Computed values

formula & case & functional & remark & IR intensity per cell with the field normal to the surface [km/mol] \\
\hline
α-cristobalite SiO$_2$(101) surface with 4.9 single silanol groups per nm² & band of the Mo-H stretch of MoH bonded to three Cl and O (one mode per cell) at the reacting site after the step O-MoCl4* + SiH4 → O-MoHCl3* + SiH3Cl (earlier: MoCl5 binds at O-H and loses Cl as HCl), 1.6 nm² cell & rev-vdW-DF2 & not checked against measurements; the product may have lower forms & 4.1 \\
H/Si(110) (H-capped everywhere but the reacting site) & band of the Si-H stretch of SiH2 bonded to C and Ge (2 modes per cell) at the reacting site after the step SiH3CH3(g) → SiH2CH3* + H* (at two bonded surface atoms (bare Ge and bare Ge)), 1.3 nm² cell & PBEsol & not checked against measurements; the product may have lower forms & 3.1 \\